At the LDA (VWN) level, O replacing N (ON) (site 4 of 5) in ordered Ta₀.₂Nb₀.₈N in Cm, no. 8 (20% O) shows a density of states within about 0.4 eV of the Fermi level of 0.327 states/eV per atom.
According to r2SCAN+rVV10, a neutral Ni vacancy in Pd4Ni in R-3m (35-atom cell) has a density of states within about 0.4 eV of the Fermi level of 1.044 states/eV per atom, a spin polarisation near the Fermi level of -33.35 %, a net spin moment of the cell of 15.89 μB and a largest spin moment on one atom of 1.143 μB.
At the HISS level, In replacing Sn (InSn) in K₂TaSnO₆ in Fm3̄m, no. 225 (1 in 4) shows a density of states within about 0.4 eV of the Fermi level of 0.483 states/eV per atom.
At the HSE level, Ba2La4Sb3O2 in I4/mmm shows a density of states within about 0.4 eV of the Fermi level of 0.317 states/eV per atom.
At the r2SCAN+SOC level, Ga replacing Al (GaAl) (site 2 of 2) in Ti₅Ru₈Al₃ in P2/m, no. 10 (1 in 6) shows a density of states within about 0.4 eV of the Fermi level of 0.407 states/eV per atom.
At the r2SCAN+SOC level, Ba2Cu4SnSb3 in P-4m2 shows a density of states within about 0.4 eV of the Fermi level of 0.322 states/eV per atom.
According to HSE, Zn replacing Cu (ZnCu) in Y₃Cu₄Si₄ in C2/m, no. 12 (1 in 12) has a density of states within about 0.4 eV of the Fermi level of 0.151 states/eV per atom.
At the HSE level, a neutral Ca vacancy defect (VCa) in CaPdAs₂ in P2₁/m, no. 11 (32-atom cell) shows a density of states within about 0.4 eV of the Fermi level of 0.312 states/eV per atom.